Simulation summary

1. tetragonal Sr2MgIn2 in P4/mbm, #127: vdW-DF2 density of states within about 0.2 eV of the Fermi level 0.874 states/eV per atom
2. NiTa2S6 in C2/m, sheet, 2 layers: rVV10 density of states within about 0.2 eV of the Fermi level 0.166 states/eV per atom
3. rhombohedral V6Mo in R-3, #148: HSE06 density of states within about 0.2 eV of the Fermi level 1.013 states/eV per atom
4. tetragonal HfCoSi in P4/nmm, #129, (1 0 0)-oriented surface, 5.5 Å film: HISS density of states within about 0.2 eV of the Fermi level 0.522 states/eV per atom
5. tetragonal YAg2Al2 in P4/nmm, #129, (1 1 0)-oriented surface, 4.2 Å film: PBEsol (remark: doubtful) density of states within about 0.2 eV of the Fermi level 0.892 states/eV per atom
6. NbRhAu in I4mm: HISS density of states within about 0.2 eV of the Fermi level 0.452 states/eV per atom, mean Fermi velocity 4.575 10⁵ m/s
7. W2IrRh, (110) film, about 8 Å thick, with Co for the outermost Rh: PBEsol density of states within about 0.2 eV of the Fermi level 0.998 states/eV per atom, spin polarisation near the Fermi level -6.50 %
8. tetragonal VAu8 in I4/mmm, #139, (0 0 1)-oriented surface, 6.0 Å film: PBEsol (remark: not the ground state) density of states within about 0.2 eV of the Fermi level 0.827 states/eV per atom, spin polarisation near the Fermi level 53.37 %, largest spin moment on one atom 2.568 μB
9. cubic BaBi3 in Pm-3m, #221: r2SCAN+SOC density of states within about 0.2 eV of the Fermi level 0.634 states/eV per atom
10. cubic ZrAgZn2 in Fm-3m, #225, (1 1 0)-oriented surface, 9.0 Å film: r2SCAN density of states within about 0.2 eV of the Fermi level 0.469 states/eV per atom
11. WTi2VC4, film, in (11-20) orientation,, about 8 Å thick, with Hf for the outermost Ti: HSE06 density of states within about 0.2 eV of the Fermi level 0.203 states/eV per atom
12. orthorhombic Nb8Fe in Fmmm, #69, (0 0 1)-oriented surface, 20.5 Å film: HSE06 density of states within about 0.2 eV of the Fermi level 0.791 states/eV per atom